* amorphous In-Ga-Zn oxide (In:Ga:Zn = 1:4:1), Zn atom (bonded to 4 O; to 5 O without the defect; 2.24 Å from the defect) at an O vacancy (charge +2; the missing O was bonded to 1 In, 1 Ga and 1 Zn; nearest metals Zn at 2.2 Å, In at 2.4 Å, Ga at 2.7 Å, Ga at 3.2 Å and Ga at 3.8 Å): r²SCAN (remark: such values missed their lab check; a learned potential made the glass) C_Q(⁶⁷Zn) -10.7 MHz, η_Q 0.86
* In-Zn-O in the amorphous phase (In:Zn at. ratio 1:5), Zn atom (bonded to 4 O; 3.70 Å from the defect) at interstitial H (charge -1; as a hydroxyl; nearest metals Zn at 2.5 Å, Zn at 2.5 Å, Zn at 2.6 Å, Zn at 2.7 Å and In at 2.9 Å): HSE06 on r²SCAN geometries (remark: such values missed their lab check; a learned potential made the glass; it may ionize in a larger cell; metals trap two of the electrons, and in HSE06 such forms are almost never as stable as charge +1; includes a lasting rearrangement of the glass) C_Q(⁶⁷Zn) -24.0 MHz
* In-Zn-O in the amorphous phase (In:Zn at. ratio 1:3), Zn atom (bonded to 3 O; 3.48 Å from the defect) at an O vacancy holding one H (charge +1; as H on metal; the missing O was bonded to 1 In and 3 Zn; nearest metals Zn at 2.0 Å, Zn at 2.1 Å, In at 2.4 Å, Zn at 2.8 Å and Zn at 3.4 Å): LAK on r²SCAN geometries (remark: such values missed their lab check; a learned potential made the glass) C_Q(⁶⁷Zn) 55.0 MHz
* Ga-Zn-O in the amorphous phase (Ga:Zn at. ratio 1:5), Zn atom (neighbours O at 1.93, 2.08 and 2.09 Å; H at 1.63 and 2.19 Å; nearest metal Zn at 2.72 Å; 1.63 Å from the defect) at an O vacancy holding two H (charge 0; as two H on metals; the missing O was bonded to 4 Zn; nearest metals Zn at 2.0 Å, Zn at 2.1 Å, Zn at 2.4 Å, Zn at 2.8 Å and Zn at 2.9 Å): r²SCAN (remark: such values missed their lab check; a learned potential made the glass; includes a lasting rearrangement of the glass) C_Q(⁶⁷Zn) -21.9 MHz, η_Q 0.76
* amorphous In-Ga-Zn-O (In:Ga:Zn = 1:1:4), Zn atom (bonded to 4 O; 1.83 Å from the defect) at an O vacancy (charge +2; the missing O was bonded to 1 In and 3 Zn; nearest metals Zn at 1.8 Å, Zn at 2.0 Å, Zn at 2.2 Å, In at 2.4 Å and Ga at 3.5 Å): HSE06 on r²SCAN geometries (remark: such values missed their lab check; a learned potential made the glass) C_Q(⁶⁷Zn) 18.4 MHz
* In-Zn-O in the amorphous phase (In:Zn at. ratio 1:2), Zn atom (bonded to 4 O at 1.93 to 2.09 Å), no defects, quench #3: HSE06 on r²SCAN geometries (remark: such values missed their lab check; a learned potential made the glass) C_Q(⁶⁷Zn) -13.0 MHz
* InGaZnO₄ (amorphous, quench rate = 3 K/ps), Zn atom (bonded to 4 O; 3.24 Å from the defect) at an O vacancy holding one H (charge -1; as H on metal; the missing O was bonded to 1 In, 1 Ga and 2 Zn; nearest metals Zn at 1.3 Å, Ga at 1.9 Å, Zn at 1.9 Å, In at 2.6 Å and Ga at 3.2 Å): LAK on r²SCAN geometries (remark: such values missed their lab check; a learned potential made the glass; it may ionize in a larger cell; metals trap two of the electrons, and in HSE06 such forms are almost never as stable as charge +1) C_Q(⁶⁷Zn) -26.9 MHz
* amorphous In-Ga-Zn oxide (In:Ga:Zn = 3:2:1), Zn atom (bonded to 4 O and 1 H; to 4 O without the defect; 2.00 Å from the defect) at interstitial H (charge -1; as H on metal; nearest metals In at 1.8 Å, Ga at 2.0 Å, Zn at 2.0 Å, Ga at 2.8 Å and Ga at 3.1 Å): r²SCAN (remark: such values missed their lab check; a learned potential made the glass; usually not the lowest form at this charge) C_Q(⁶⁷Zn) -13.0 MHz, η_Q 0.43
* amorphous Ga-Zn oxide (Ga:Zn = 1:2), Zn atom (bonded to 4 O at 1.90 to 2.07 Å), defect-free, quenched sample 4: HSE06 on r²SCAN geometries (remark: such values missed their lab check; a learned potential made the glass) C_Q(⁶⁷Zn) 32.3 MHz
* In-Zn-O in the amorphous phase (In:Zn at. ratio 2:1), Zn atom (bonded to 4 O at 1.89 to 2.04 Å), no defects, quench #5: HSE06 on r²SCAN geometries (remark: such values missed their lab check; a learned potential made the glass) C_Q(⁶⁷Zn) 44.0 MHz
* amorphous In-Ga-Zn-O (In:Ga:Zn = 2:1:3), Zn atom (bonded to 4 O; 2.82 Å from the defect) at an O vacancy with one H 2.6 Å away (charge -1; as H on metal; the missing O was bonded to 3 In and 1 Zn; the metals nearest to the vacant site are In at 1.8 Å, Zn at 2.3 Å, In at 2.3 Å, In at 2.6 Å and Zn at 2.8 Å): HSE06 on r²SCAN geometries (remark: such values missed their lab check; a learned potential made the glass; it may ionize in a larger cell; metals trap two of the electrons, and in HSE06 such forms are almost never as stable as charge +1) C_Q(⁶⁷Zn) 19.7 MHz
* amorphous In-Ga-Zn oxide (In:Ga:Zn = 1:3:6), Zn atom (bonded to 5 O at 1.95 to 2.36 Å), defect-free, quenched sample 5: r²SCAN (remark: such values missed their lab check; a learned potential made the glass) C_Q(⁶⁷Zn) -30.5 MHz, η_Q 0.44